Relaxed structures from a DFT study of these cases:
- HfCl4 adsorbed on a full inhibitor layer of (dimethylamino)dimethyl(octyl)silane (bound by SiMe2(nOct)(NMe2) → SiC12H28N* + ½ H2; 1.9 per nm²) on bare Ru(0001)
- the reaction HfCl4 → HfCl4* (between the inhibitors) at a full inhibitor layer of (dimethylamino)dimethyl(octyl)silane (bound by SiMe2(nOct)(NMe2) → SiC12H28N* + ½ H2; 1.9 per nm²) on bare Ru(0001)
- the reaction [C12H28NSi]* + HfCl4 → Cl* + [C12H28NSi]HfCl3* at a full inhibitor layer of (dimethylamino)dimethyl(octyl)silane (bound by SiMe2(nOct)(NMe2) → SiC12H28N* + ½ H2; 1.9 per nm²) on bare Ru(0001)
- HfCl4 adsorbed on a full inhibitor layer of (dimethylamino)dimethyl(octyl)silane (bound by SiMe2(nOct)(NMe2) → SiC12H28N* + ½ H2; 1.9 per nm²), less one molecule per cell, on bare Ru(0001)
- the reaction HfCl4 → HfCl3* + Cl* at a full inhibitor layer of (dimethylamino)dimethyl(octyl)silane (bound by SiMe2(nOct)(NMe2) → SiC12H28N* + ½ H2; 1.9 per nm²), less one molecule per cell, on bare Ru(0001)
- the reaction HfCl4 → HfCl4* (between the inhibitors) at a full inhibitor layer of (dimethylamino)dimethyl(octyl)silane (bound by SiMe2(nOct)(NMe2) → SiC12H28N* + ½ H2; 1.9 per nm²), less one molecule per cell, on bare Ru(0001)
- the reaction [C12H28NSi]* + HfCl4 → Cl* + [C12H28NSi]HfCl3* at a full inhibitor layer of (dimethylamino)dimethyl(octyl)silane (bound by SiMe2(nOct)(NMe2) → SiC12H28N* + ½ H2; 1.9 per nm²), less one molecule per cell, on bare Ru(0001)

They can include metastable forms and reference structures, such as a clean host or a free molecule. Learned potentials proposed many of the starting structures, and made any amorphous part.

A slab (C36H84N3Ru100Si3), relaxed in r2SCAN+rVV10 with the first 50 atoms held:
226
Lattice="13.485 0 0 -6.7425 11.6784 0 0 0 30" pbc="T T F"
Ru 0 1.557 6
Ru 2.697 1.557 6
Ru 5.394 1.557 6
Ru 8.091 1.557 6
Ru 10.788 1.557 6
Ru -1.349 3.893 6
Ru 1.348 3.893 6
Ru 4.045 3.893 6
Ru 6.742 3.893 6
Ru 9.439 3.893 6
Ru -2.697 6.229 6
Ru 0 6.229 6
Ru 2.697 6.229 6
Ru 5.394 6.229 6
Ru 8.091 6.229 6
Ru -4.046 8.564 6
Ru -1.349 8.564 6
Ru 1.348 8.564 6
Ru 4.045 8.564 6
Ru 6.742 8.564 6
Ru -5.394 10.9 6
Ru -2.697 10.9 6
Ru 0 10.9 6
Ru 2.697 10.9 6
Ru 5.394 10.9 6
Ru 1.348 0.779 8.126
Ru 4.045 0.779 8.126
Ru 6.742 0.779 8.126
Ru 9.439 0.779 8.126
Ru 12.136 0.779 8.126
Ru 0 3.114 8.126
Ru 2.697 3.114 8.126
Ru 5.394 3.114 8.126
Ru 8.091 3.114 8.126
Ru 10.788 3.114 8.126
Ru -1.349 5.45 8.126
Ru 1.348 5.45 8.126
Ru 4.045 5.45 8.126
Ru 6.742 5.45 8.126
Ru 9.439 5.45 8.126
Ru -2.697 7.786 8.126
Ru 0 7.786 8.126
Ru 2.697 7.786 8.126
Ru 5.394 7.786 8.126
Ru 8.091 7.786 8.126
Ru -4.046 10.121 8.126
Ru -1.349 10.121 8.126
Ru 1.348 10.121 8.126
Ru 4.045 10.121 8.126
Ru 6.742 10.121 8.126
Ru 2.699 1.55 10.245
Ru 4.046 3.885 10.247
Ru 6.742 3.89 10.242
Ru 9.444 3.889 10.248
Ru 2.69 6.236 10.196
Ru -4.043 8.564 10.248
Ru -1.35 8.573 10.244
Ru 1.349 8.552 10.245
Ru -5.383 10.903 10.245
Ru 2.694 10.889 10.236
Ru 5.382 10.893 10.223
Ru -0.01 1.561 10.27
Ru 5.396 1.552 10.251
Ru 8.096 1.555 10.25
Ru 10.787 1.555 10.252
Ru -1.343 3.897 10.252
Ru 1.342 3.907 10.269
Ru -2.701 6.232 10.252
Ru 0.006 6.223 10.286
Ru 5.399 6.233 10.271
Ru 8.087 6.222 10.254
Ru 4.056 8.549 10.27
Ru 6.741 8.56 10.257
Ru -2.684 10.898 10.253
Ru -0.005 10.902 10.262
Ru 1.36 0.779 12.276
Ru 6.762 0.79 12.321
Ru 9.438 0.786 12.281
Ru 12.108 0.754 12.304
Ru 2.709 3.088 12.282
Ru 5.405 3.135 12.276
Ru 8.123 3.13 12.296
Ru 10.749 3.097 12.281
Ru 4.067 5.427 12.312
Ru 6.758 5.402 12.3
Ru 9.398 5.442 12.284
Ru -2.711 7.785 12.271
Ru -0.011 7.812 12.289
Ru 8.119 7.771 12.292
Ru -4.065 10.121 12.269
Ru 1.402 10.096 12.28
Ru 6.744 10.148 12.292
Ru 4.029 0.788 12.354
Ru -0.006 3.084 12.383
Ru -1.394 5.482 12.37
Ru 2.703 7.844 12.356
Ru 5.463 7.761 12.4
Ru -1.338 10.099 12.377
Ru 4.051 10.101 12.362
Ru 1.303 5.443 12.481
C 2.717 6.287 13.679
H 3.657 5.525 13.993
H 7.195 1.49 14.11
H 6.46 10.543 14.12
C 5.296 10.597 14.053
H -2.42 5.756 14.17
H 5.116 11.625 14.436
C 3.928 0.885 14.506
Si 0.154 4.978 14.505
N -0.002 3.159 14.624
H 7.807 7.117 14.63
H -2.655 8.311 14.62
N -1.368 9.996 14.65
H 2.563 6.639 14.697
H -0.168 8.254 14.706
H 7.704 8.9 14.662
H 3.961 1.933 14.832
H 11.392 2.927 14.813
H 2.094 2.98 14.752
H -3.478 9.865 14.831
H 2.978 0.466 14.851
H 1.194 1.459 14.917
C -1.605 5.611 14.927
N 5.849 7.873 14.892
H 0.717 9.773 14.874
H 2.001 11.584 14.972
C 6.918 1.016 15.098
C 7.305 7.981 15.101
H 2.628 8.66 15.063
C -2.583 9.296 15.104
C 1.192 2.525 15.175
H 5.903 5.786 15.179
C -0.202 9.258 15.156
Si 5.344 0.023 15.271
H 12.352 1.514 15.26
H 9.382 2.273 15.305
C -1.171 2.604 15.302
H -1.478 6.588 15.394
Si 4.989 9.366 15.42
H 6.578 1.927 15.619
H 4.357 6.538 15.599
C 5.433 6.666 15.631
C 8.22 0.52 15.719
H -2.053 4.928 15.652
C 3.235 8.984 15.908
H -6.158 11.199 16.047
H 2.053 5.087 16.118
C 1.038 5.504 16.12
H 1.171 6.593 16.055
C 9.139 1.646 16.173
H 7.558 7.959 16.171
H -2.569 9.14 16.192
H 1.229 2.625 16.269
H -0.241 9.145 16.251
H 2.792 9.898 16.31
H -1.199 2.9 16.361
H 10.084 1.205 16.511
H 1.272 11.545 16.577
H 5.748 6.731 16.684
H 3.201 8.229 16.7
H 7.934 3.309 16.841
C 5.717 10.094 17.011
C 7.103 10.743 17.021
C -1.543 11.536 17.149
H 2.365 0.789 17.217
H -5.611 9.978 17.167
C 8.544 2.515 17.285
H 4.973 10.87 17.257
C 0.378 5.195 17.463
H -0.6 5.686 17.533
H -2.408 10.953 17.46
H 5.08 0.858 17.576
H 10.382 3.607 17.599
H 0.18 4.12 17.561
H -0.656 11.094 17.61
H 5.633 9.368 17.831
H -0.132 0.989 17.854
H 7.862 1.91 17.898
C 0.521 0.139 18.097
C 1.965 0.605 18.221
C 9.598 3.13 18.204
H 2.229 5.141 18.55
H 10.588 1.247 18.553
H 1.632 2.692 18.603
C 1.252 5.636 18.635
H 1.45 6.712 18.55
H -4.178 11.461 18.627
H 9.142 3.929 18.796
H 3.237 2.131 19.033
C 2.175 1.858 19.065
C 10.224 2.099 19.138
H -6.581 11.426 19.056
H -1.305 2.968 19.329
H 9.439 1.702 19.795
C 11.372 2.63 19.99
H 0.395 4.263 20.045
C 0.655 5.327 20
H -0.289 5.872 20.123
H 10.676 4.655 20.377
C 1.743 1.737 20.525
H 0.659 1.588 20.583
H 11.786 1.803 20.576
C 10.97 3.761 20.928
H -4.567 11.331 20.878
H 1.941 2.69 21.028
H 2.536 5.114 21.016
H 1.843 6.72 21.125
H 3.528 0.725 21.17
C 1.59 5.655 21.156
C 2.444 0.627 21.299
H 10.124 3.462 21.554
H -1.693 4.04 21.588
H 0.678 4.245 22.487
C 1.004 5.291 22.516
H 0.1 5.888 22.691
C 2.093 0.653 22.78
H 1.016 0.541 22.928
H 2.978 7.301 23.054
H 2.388 1.603 23.234
H -4.153 11.53 23.33
H 2.851 4.848 23.523
C 1.968 5.477 23.685
C 2.404 6.922 23.9
H 1.537 7.574 24.03
H 1.493 5.104 24.598
H 3.029 7.018 24.789

A slab (C24Cl4H56HfN2Ru100Si2), relaxed in r2SCAN+rVV10 with the first 50 atoms held:
189
Lattice="13.485 0 0 -6.7425 11.6784 0 0 0 27.5" pbc="T T F"
Ru 0 1.557 6
Ru 2.697 1.557 6
Ru 5.394 1.557 6
Ru 8.091 1.557 6
Ru 10.788 1.557 6
Ru -1.349 3.893 6
Ru 1.348 3.893 6
Ru 4.045 3.893 6
Ru 6.742 3.893 6
Ru 9.439 3.893 6
Ru -2.697 6.229 6
Ru 0 6.229 6
Ru 2.697 6.229 6
Ru 5.394 6.229 6
Ru 8.091 6.229 6
Ru -4.046 8.564 6
Ru -1.349 8.564 6
Ru 1.348 8.564 6
Ru 4.045 8.564 6
Ru 6.742 8.564 6
Ru -5.394 10.9 6
Ru -2.697 10.9 6
Ru 0 10.9 6
Ru 2.697 10.9 6
Ru 5.394 10.9 6
Ru 1.348 0.779 8.126
Ru 4.045 0.779 8.126
Ru 6.742 0.779 8.126
Ru 9.439 0.779 8.126
Ru 12.136 0.779 8.126
Ru 0 3.114 8.126
Ru 2.697 3.114 8.126
Ru 5.394 3.114 8.126
Ru 8.091 3.114 8.126
Ru 10.788 3.114 8.126
Ru -1.349 5.45 8.126
Ru 1.348 5.45 8.126
Ru 4.045 5.45 8.126
Ru 6.742 5.45 8.126
Ru 9.439 5.45 8.126
Ru -2.697 7.786 8.126
Ru 0 7.786 8.126
Ru 2.697 7.786 8.126
Ru 5.394 7.786 8.126
Ru 8.091 7.786 8.126
Ru -4.046 10.121 8.126
Ru -1.349 10.121 8.126
Ru 1.348 10.121 8.126
Ru 4.045 10.121 8.126
Ru 6.742 10.121 8.126
Ru 5.384 1.546 10.24
Ru 8.089 1.565 10.245
Ru 10.788 1.553 10.238
Ru -0.003 6.21 10.245
Ru 2.699 6.226 10.238
Ru 1.363 8.564 10.235
Ru 4.059 8.569 10.205
Ru 6.746 8.561 10.249
Ru -2.697 10.889 10.249
Ru 2.702 10.895 10.25
Ru -0.013 1.563 10.252
Ru 2.698 1.556 10.255
Ru -1.34 3.906 10.254
Ru 1.345 3.899 10.251
Ru 4.033 3.899 10.262
Ru 6.74 3.897 10.258
Ru 9.431 3.889 10.255
Ru -2.7 6.236 10.269
Ru 5.394 6.23 10.26
Ru 8.082 6.225 10.254
Ru -4.05 8.562 10.261
Ru -1.362 8.577 10.27
Ru -5.395 10.898 10.258
Ru -0.014 10.893 10.252
Ru 5.393 10.903 10.25
Ru 12.107 0.736 12.283
Ru 1.328 0.758 12.282
Ru 4.05 0.808 12.318
Ru 6.785 0.797 12.27
Ru 9.443 0.776 12.293
Ru 2.694 3.131 12.291
Ru 5.403 3.092 12.316
Ru 8.095 3.102 12.298
Ru 10.758 3.115 12.284
Ru 4.083 5.438 12.328
Ru -1.399 5.452 12.306
Ru 6.725 5.456 12.304
Ru 9.443 5.453 12.317
Ru -2.723 7.774 12.304
Ru 0.015 7.777 12.3
Ru 2.658 7.771 12.322
Ru 5.392 7.799 12.291
Ru 8.078 7.786 12.309
Ru -4.071 10.11 12.308
Ru 4.043 10.112 12.3
Ru 6.732 10.101 12.297
Ru 1.378 10.158 12.289
Ru -0.03 3.074 12.385
Ru -1.356 10.14 12.405
Ru 1.318 5.456 12.541
C 1.486 7.078 13.83
H 0.421 7.525 14.078
C 4.481 1.479 14.299
H 5.452 1.983 14.492
H 3.784 5.9 14.508
H 1.69 1.755 14.608
N -0.081 2.907 14.578
H 9.196 5.181 14.602
H 0.883 9.952 14.605
H -4.453 10.346 14.629
H 0.182 0.826 14.749
H 3.72 2.157 14.706
Si 0.746 4.568 14.677
N -1.211 10.328 14.722
H 11.599 1.844 14.834
H -2.066 3.611 14.805
H 1.922 7.141 14.833
H 0.447 11.67 14.777
C 0.688 1.754 15.047
H 4.019 8.373 14.984
H -2.504 8.664 14.997
H 4.712 10.845 15.047
C -1.43 2.791 15.149
C 0.182 10.655 15.09
H 7.579 5.051 15.246
H -1.387 5.895 15.204
H 5.953 6.828 15.248
H -0.786 8.318 15.199
H 8.405 7.4 15.295
Si -2.337 11.62 15.345
H 4.772 4.733 15.381
C -1.563 9.053 15.39
C 8.614 5.263 15.545
C 4.188 5.652 15.515
C -4.012 10.805 15.528
H 2.767 3.411 15.622
C -0.49 5.558 15.735
H 6.324 9.166 15.685
C 5.106 6.789 15.947
H -4.735 11.537 15.892
H 9.111 3.217 15.961
C 2.121 4.224 15.963
C 4.451 8.165 15.976
H 0.787 1.756 16.143
H 0.021 6.449 16.112
C 8.742 6.687 16.056
C 4.876 10.683 16.124
H 6.918 2.132 16.17
H -1.393 2.807 16.248
H 0.34 10.57 16.172
H -3.699 6.918 16.287
C 5.435 9.276 16.322
H -3.95 10.021 16.289
H 5.637 11.412 16.425
C 9.132 4.181 16.487
C 3.022 5.362 16.452
H -1.647 9.185 16.479
H 2.768 10.334 16.502
H -0.804 4.962 16.597
H 2.438 6.271 16.632
H 10.007 0.33 16.728
H 10.186 4.39 16.704
H 3.617 8.173 16.687
H 1.565 3.817 16.819
H 5.531 6.56 16.935
C 3.578 10.969 16.867
H 4.553 2.492 16.972
H 8.149 6.859 16.958
C 4.88 0.347 17.148
H 6.375 4.352 17.067
C 6.67 2.225 17.235
H 3.444 5.089 17.43
H 5.779 9.152 17.358
C 5.227 1.803 17.499
H -1.065 11.37 17.517
H 3.995 0.059 17.728
C 6.918 3.655 17.716
H 7.345 1.539 17.766
C 8.386 4.066 17.815
H 3.683 10.789 17.942
Cl 1.021 8.439 18.123
H 8.451 5.022 18.345
H 8.909 3.337 18.447
H 5.031 1.962 18.566
H 6.468 3.762 18.71
Cl -2.4 6.98 18.834
Cl 0.692 4.843 19.364
Hf -0.182 6.973 19.44
Cl -0.045 7.713 21.611

A slab (C24Cl4H56HfN2Ru100Si2), relaxed in r2SCAN+rVV10 with the first 50 atoms held:
189
Lattice="13.485 0 0 -6.7425 11.6784 0 0 0 27.5" pbc="T T F"
Ru 0 1.557 6
Ru 2.697 1.557 6
Ru 5.394 1.557 6
Ru 8.091 1.557 6
Ru 10.788 1.557 6
Ru -1.349 3.893 6
Ru 1.348 3.893 6
Ru 4.045 3.893 6
Ru 6.742 3.893 6
Ru 9.439 3.893 6
Ru -2.697 6.229 6
Ru 0 6.229 6
Ru 2.697 6.229 6
Ru 5.394 6.229 6
Ru 8.091 6.229 6
Ru -4.046 8.564 6
Ru -1.349 8.564 6
Ru 1.348 8.564 6
Ru 4.045 8.564 6
Ru 6.742 8.564 6
Ru -5.394 10.9 6
Ru -2.697 10.9 6
Ru 0 10.9 6
Ru 2.697 10.9 6
Ru 5.394 10.9 6
Ru 1.348 0.779 8.126
Ru 4.045 0.779 8.126
Ru 6.742 0.779 8.126
Ru 9.439 0.779 8.126
Ru 12.136 0.779 8.126
Ru 0 3.114 8.126
Ru 2.697 3.114 8.126
Ru 5.394 3.114 8.126
Ru 8.091 3.114 8.126
Ru 10.788 3.114 8.126
Ru -1.349 5.45 8.126
Ru 1.348 5.45 8.126
Ru 4.045 5.45 8.126
Ru 6.742 5.45 8.126
Ru 9.439 5.45 8.126
Ru -2.697 7.786 8.126
Ru 0 7.786 8.126
Ru 2.697 7.786 8.126
Ru 5.394 7.786 8.126
Ru 8.091 7.786 8.126
Ru -4.046 10.121 8.126
Ru -1.349 10.121 8.126
Ru 1.348 10.121 8.126
Ru 4.045 10.121 8.126
Ru 6.742 10.121 8.126
Ru 10.786 1.55 10.243
Ru 5.382 1.552 10.22
Ru 8.096 1.561 10.243
Ru -1.342 3.903 10.248
Ru 1.345 3.893 10.24
Ru -0.004 6.206 10.24
Ru 2.697 6.227 10.239
Ru 1.362 8.564 10.236
Ru 4.058 8.567 10.207
Ru 2.701 10.895 10.249
Ru 5.393 10.9 10.25
Ru -0.011 1.559 10.251
Ru 2.697 1.56 10.258
Ru 4.029 3.895 10.27
Ru 6.736 3.892 10.252
Ru 9.429 3.893 10.259
Ru -2.701 6.233 10.264
Ru 5.396 6.234 10.254
Ru 8.084 6.225 10.253
Ru -4.051 8.563 10.255
Ru -1.363 8.575 10.265
Ru 6.744 8.561 10.251
Ru -5.392 10.899 10.255
Ru -2.695 10.897 10.262
Ru -0.01 10.894 10.263
Ru 12.106 0.733 12.279
Ru 1.359 0.753 12.286
Ru 6.753 0.801 12.299
Ru 9.443 0.771 12.293
Ru 2.692 3.12 12.301
Ru 5.373 3.109 12.323
Ru 8.114 3.127 12.296
Ru 10.756 3.113 12.285
Ru -1.397 5.448 12.296
Ru 4.086 5.441 12.325
Ru 6.741 5.448 12.296
Ru 9.437 5.455 12.317
Ru -2.723 7.772 12.299
Ru 0.01 7.757 12.297
Ru 2.644 7.777 12.321
Ru 5.397 7.805 12.288
Ru 8.081 7.79 12.305
Ru -4.072 10.117 12.3
Ru 4.041 10.107 12.303
Ru 6.745 10.103 12.298
Ru 1.387 10.154 12.291
Ru 4.057 0.781 12.355
Ru -0.03 3.062 12.381
Ru -1.352 10.109 12.4
Ru 1.316 5.444 12.514
C 1.473 7.047 13.82
C 5.315 1.336 14.026
H 6.457 1.126 14.148
H 0.386 7.426 14.082
H 5.247 2.367 14.45
H 3.789 5.935 14.372
N -0.141 2.89 14.561
Si 0.827 4.471 14.64
H 1.523 1.602 14.655
H -2.051 3.786 14.744
H 0.729 9.272 14.714
N -1.192 10.183 14.726
H -0.057 0.792 14.765
H 11.438 2.008 14.761
H 9.544 5.703 14.769
H 1.916 7.11 14.82
H 0.761 11.027 14.894
H 4.92 4.741 15.041
H -1.424 8.099 14.985
H 3.945 8.312 14.997
H -2.938 9.007 14.976
H -4.365 11.095 15.023
C 0.512 1.683 15.065
C -1.507 2.906 15.096
H 7.876 5.348 15.14
H 5.978 6.881 15.128
H 2.961 3.26 15.188
C 0.22 10.121 15.176
H 4.452 10.774 15.17
Si 4.81 0.06 15.311
C 4.282 5.59 15.314
C -1.901 9.024 15.313
H -1.196 5.806 15.438
H 8.384 7.764 15.45
C 8.821 5.65 15.607
C 2.325 3.979 15.724
H 6.211 9.193 15.708
C 5.142 6.738 15.828
C -3.698 11.439 15.816
C -0.243 5.473 15.858
H 9.553 3.675 16.007
C 4.407 8.067 15.966
H 2.648 0.69 16.229
H 0.575 1.693 16.163
H -1.501 2.91 16.194
H 0.287 6.356 16.221
C 8.69 7.038 16.211
C 4.677 10.594 16.233
C 3.203 5.111 16.272
H 0.274 10.004 16.266
H 7.496 2.614 16.403
H 6.522 4.064 16.387
H -1.873 9.06 16.412
C 5.328 9.218 16.36
H 5.405 11.36 16.522
H 1.895 3.429 16.574
C 9.296 4.575 16.578
H 2.581 5.954 16.591
H -3.841 7.369 16.63
H -3.704 10.703 16.627
H 6.737 0.716 16.697
H 4.602 2.487 16.656
H -0.467 4.834 16.722
H 3.589 7.976 16.691
H 2.628 10.074 16.732
H 5.59 6.45 16.79
H 9.745 0.105 16.936
C 5.67 0.588 16.904
C 7.097 3.408 17.049
H 7.947 7.068 17.011
H 10.221 4.918 17.056
C 3.405 10.773 17.051
H 3.709 4.765 17.184
H 5.693 9.067 17.385
C 5.091 1.91 17.453
C 8.278 4.168 17.642
H -1.135 11.487 17.672
C 6.154 2.809 18.087
H 3.588 10.603 18.116
H 4.302 1.687 18.177
H 7.921 5.046 18.193
H 8.775 3.527 18.379
H 5.67 3.62 18.643
H 6.73 2.228 18.818
Cl -1.884 7.145 18.815
Cl -1.476 3.343 19.054
Cl 1.541 5.621 19.358
Hf -0.714 5.403 19.766
Cl -1.039 5.512 22.037

A slab (C24H56N2Ru100Si2), relaxed in r2SCAN+rVV10 with the first 50 atoms held:
184
Lattice="13.485 0 0 -6.7425 11.6784 0 0 0 27.5" pbc="T T F"
Ru 0 1.557 6
Ru 2.697 1.557 6
Ru 5.394 1.557 6
Ru 8.091 1.557 6
Ru 10.788 1.557 6
Ru -1.349 3.893 6
Ru 1.348 3.893 6
Ru 4.045 3.893 6
Ru 6.742 3.893 6
Ru 9.439 3.893 6
Ru -2.697 6.229 6
Ru 0 6.229 6
Ru 2.697 6.229 6
Ru 5.394 6.229 6
Ru 8.091 6.229 6
Ru -4.046 8.564 6
Ru -1.349 8.564 6
Ru 1.348 8.564 6
Ru 4.045 8.564 6
Ru 6.742 8.564 6
Ru -5.394 10.9 6
Ru -2.697 10.9 6
Ru 0 10.9 6
Ru 2.697 10.9 6
Ru 5.394 10.9 6
Ru 1.348 0.779 8.126
Ru 4.045 0.779 8.126
Ru 6.742 0.779 8.126
Ru 9.439 0.779 8.126
Ru 12.136 0.779 8.126
Ru 0 3.114 8.126
Ru 2.697 3.114 8.126
Ru 5.394 3.114 8.126
Ru 8.091 3.114 8.126
Ru 10.788 3.114 8.126
Ru -1.349 5.45 8.126
Ru 1.348 5.45 8.126
Ru 4.045 5.45 8.126
Ru 6.742 5.45 8.126
Ru 9.439 5.45 8.126
Ru -2.697 7.786 8.126
Ru 0 7.786 8.126
Ru 2.697 7.786 8.126
Ru 5.394 7.786 8.126
Ru 8.091 7.786 8.126
Ru -4.046 10.121 8.126
Ru -1.349 10.121 8.126
Ru 1.348 10.121 8.126
Ru 4.045 10.121 8.126
Ru 6.742 10.121 8.126
Ru 10.787 1.549 10.244
Ru 5.383 1.551 10.221
Ru 8.097 1.56 10.241
Ru 1.344 3.891 10.239
Ru -0.006 6.206 10.234
Ru 2.699 6.227 10.234
Ru 1.362 8.565 10.231
Ru 4.061 8.569 10.21
Ru -0.01 1.56 10.253
Ru 2.699 1.558 10.259
Ru -1.34 3.9 10.251
Ru 4.032 3.898 10.266
Ru 6.736 3.892 10.258
Ru 9.429 3.893 10.256
Ru -2.701 6.233 10.259
Ru 5.393 6.236 10.255
Ru 8.084 6.227 10.252
Ru -4.052 8.563 10.259
Ru -1.364 8.577 10.26
Ru 6.744 8.561 10.252
Ru -5.393 10.899 10.262
Ru -2.697 10.9 10.264
Ru -0.01 10.896 10.261
Ru 2.702 10.894 10.253
Ru 5.394 10.901 10.251
Ru 12.107 0.741 12.282
Ru 1.36 0.752 12.291
Ru 6.752 0.806 12.298
Ru 9.447 0.775 12.291
Ru 2.703 3.129 12.301
Ru 5.367 3.122 12.323
Ru 8.12 3.135 12.298
Ru 10.756 3.115 12.285
Ru -1.405 5.447 12.296
Ru 4.09 5.442 12.307
Ru 6.734 5.449 12.307
Ru 9.434 5.453 12.309
Ru -2.725 7.766 12.3
Ru 0.007 7.751 12.282
Ru 2.655 7.767 12.323
Ru 5.382 7.789 12.302
Ru 8.089 7.78 12.309
Ru -4.069 10.119 12.304
Ru 4.041 10.109 12.3
Ru 6.747 10.106 12.306
Ru 1.38 10.152 12.291
Ru 4.07 0.785 12.364
Ru -0.025 3.063 12.389
Ru -1.356 10.108 12.392
Ru 1.323 5.449 12.493
C 1.46 7.045 13.8
H 6.503 1.173 14.14
C 5.346 1.318 14.058
H 0.36 7.396 14.056
H 5.242 2.346 14.478
H 0.772 9.23 14.504
N -0.089 2.92 14.583
Si 0.887 4.488 14.637
H 1.58 1.636 14.67
N -1.14 10.145 14.699
H 0.006 0.828 14.833
H 11.481 2.07 14.808
H -1.987 3.842 14.816
H 3.551 5.803 14.796
H 1.895 7.131 14.798
H 0.823 10.973 14.786
H -1.417 8.062 14.943
H 6.401 9.883 14.874
H 3.092 3.321 14.961
H -2.899 9.012 15.048
C 0.3 10.05 15.049
C 0.578 1.725 15.1
C -1.447 2.953 15.147
H 5.984 7.191 15.079
H -4.247 11.155 15.121
C -1.842 8.995 15.316
H 3.942 9.823 15.254
Si 4.937 0.031 15.354
H 4.505 11.474 15.395
C 2.516 4.061 15.54
H -1.079 5.807 15.539
H 5.395 4.567 15.648
H 4.455 7.766 15.711
C 3.383 5.299 15.763
C -0.106 5.479 15.916
C 6.014 9.99 15.903
C 4.576 10.485 15.854
C -3.565 11.489 15.908
C 5.469 7.478 16.008
H 0.439 9.862 16.119
H 0.668 1.766 16.195
H -1.414 2.943 16.245
H 0.437 6.366 16.244
H 2.821 0.771 16.287
C 4.74 5.034 16.397
H 2.836 6.019 16.388
H -1.74 9.012 16.411
H 6.646 10.745 16.384
H 2.287 3.59 16.508
H 7.011 0.425 16.608
C 6.182 8.667 16.644
H 7.25 8.433 16.731
H -3.604 10.778 16.738
H -0.283 4.86 16.8
C 5.957 0.385 16.903
H 5.576 2.504 16.913
H 4.146 10.545 16.859
C 5.402 6.29 16.96
H 4.615 4.312 17.209
H 6.417 6.048 17.298
C 5.648 1.688 17.638
H -0.864 11.215 17.597
H 5.811 8.795 17.67
H 4.851 6.602 17.858
H 4.674 1.636 18.139
H 7.693 2.055 18.091
H -2.381 5.648 18.342
H 8.693 4.783 18.47
C 6.746 2.037 18.64
H 6.324 4.141 18.602
H 9.357 3.206 18.841
H -1.748 4.073 18.808
C -2.134 5.017 19.2
C 6.547 3.372 19.348
C 8.985 4.128 19.301
H 6.84 1.233 19.381
H -1.327 5.503 19.751
H 5.666 3.311 19.998
C 10.126 4.779 20.072
C 7.758 3.83 20.159
H 9.78 5.728 20.495
H 7.491 4.735 20.716
H 8.013 3.072 20.911
H 10.396 4.146 20.925
